Simulation summary

Crystal & System & Method & Remark & E_ads of the unreacted molecule (negative = bound) [eV] & Overall reaction energy, from the separated reactants to the product [eV] \\
\hline
otherwise H-terminated Si(110) & reaction SiH3CH3(g) → SiH3* + CH3* (dissociative adsorption) at two bonded surface atoms (bare Si and bare Si), 1.25 nm² simulation cell & HSE06-D3(BJ)//r2SCAN+rVV10 with a CCSD(T) cluster correction & not checked against measurements & -0.48 & -2.38 \\